Task: estimate the DFT-r2SCAN result for C1 Nb1 Sn1 Ti1 (space group #186).
Answer: average Bader charge of Ti 1.50 e, average Bader charge of Nb 1.24 e, average Bader charge of Sn -0.76 e and average Bader charge of C -1.97 e

Task: estimate the DFT-r2SCAN result for Mn2Au3Al (space group Cmmm).
Answer: average Bader charge of Mn 0.96 e, average Bader charge of Au -1.25 e and average Bader charge of Al 1.83 e

Task: estimate the r2SCAN+rVV10 result for Ca3TeSe2 (space group P-3m1).
Answer: average Bader charge of Ca 1.49 e, average Bader charge of Te -1.45 e and average Bader charge of Se -1.51 e

Q: What does DFT-r2SCAN give for Nb2 Pd1 Se5 (space group #12)?
A: The average Bader charge of Pd is 0.13 e, the average Bader charge of Nb is 1.55 e and the average Bader charge of Se is -0.65 e.